DFT results

Hf2VSe4Te2 [P3m1]; r²SCAN+rVV10; net spin moment: 0.14 μB/atom
Co2CrNi2 [C2/m, No. 12]; r²SCAN+rVV10; net spin moment: 1.31 μB/atom
Ru3Si [Fm-3m, No. 225]; LDA; net spin moment: 0.30 μB/atom
CrMn2Ru [Fm-3m, No. 225]; OFR2 (remark: doubtful); net spin moment: 1.02 μB/atom